Simulation summary

r2SCAN+rVV10 predicts that Mg substituting for Al in Pt3Al (I4/mcm) (1 in 8) has an electronic density of states near the Fermi level (within about 0.4 eV) of 0.526 states/eV per atom. HSE06 hybrid DFT gives Ir incorporated on the Co sublattice (IrCo) in Mn<sub>3</sub>Co (No. 221) (1 out of 8) (remark: doubtful) an electronic density of states near the Fermi level (within about 0.4 eV) of 0.762 states/eV per atom. GW (G0W0@r2SCAN) gives the (100) surface of BaAlSiF (P4/nmm) (8.4 Å film) a theoretical bandgap energy of 1.07 eV. r2SCAN meta-GGA gives Se incorporated on the Te sublattice (SeTe) in Cu<sub>3</sub>NiTe<sub>4</sub> (No. 215) (1 out of 16) a unit-cell parameter a of 5.752 Å, a mean dopant-site bond length (CN = 4) of 2.353 Å and an atomic volume change ΔΩ/Ω<sub>0</sub> of -1.075 %. HISS gives Y<sub>6</sub>BiSe<sub>5</sub>(010) (No. 12) (6.1 Å thin film) an electronic density of states near the Fermi level (within about 0.2 eV) of 0.579 states/eV per atom. DFT (PBEsol) predicts that Sr<sub>2</sub>LaFeO<sub>6</sub> (No. 225) (remark: not the ground state; doubtful) has a hole eff. mass (directional harmonic avg.) of 1.771 m₀. DFT (PBEsol) gives Mn incorporated on the Co sublattice (MnCo) in IrCo<sub>2</sub>Ni (No. 123) (25% Mn substitution) an electronic density of states near the Fermi level (within about 0.4 eV) of 1.309 states/eV per atom, a spin polarisation of the electronic states near the Fermi level of 0.34 %, a total magnetization of the cell of 7.865 μB and a largest single-site spin moment (m<sub>max</sub>) of 2.452 μB. DFT (PBEsol) predicts that HfMoSi4 (P4/mmm) has an E<sub>form</sub> of -0.52 eV per atom.